H8N2O5S2 [Pnma] / r2SCAN+rVV10 shifted to the HSE06 gap / long-wavelength refractive index: 1.68 / ε_∞: 2.82 / refractive index at 589 nm: 1.70 / static electronic birefringence: 0.057 / refractive-index anisotropy at 589 nm: 0.068 / ν_d: 37
Ca2InMnO5 [P21] / r2SCAN+U shifted to the HSE06 gap / long-wavelength refractive index: 1.98 / ε_∞: 3.93 / refractive index at 589 nm: 2.04 / static electronic birefringence: 0.099 / refractive-index anisotropy at 589 nm: 0.110 / ν_d: 20
Ba2SrSb2 [P21/c] / r2SCAN+rVV10 shifted to the HSE06 gap / long-wavelength refractive index: 2.78 / ε_∞: 7.72 / refractive index at 589 nm: 3.64 / static electronic birefringence: 0.051 / refractive-index anisotropy at 589 nm: 0.349 / direct-transition absorption onset at α = 1 × 10⁴ cm⁻¹: 1.85 eV
F6GdK3 [P21/c] / r2SCAN shifted to the HSE06 gap / long-wavelength refractive index: 1.40 / ε_∞: 1.97 / refractive index at 589 nm: 1.41 / static electronic birefringence: 0.006 / refractive-index anisotropy at 589 nm: 0.006 / ν_d: 100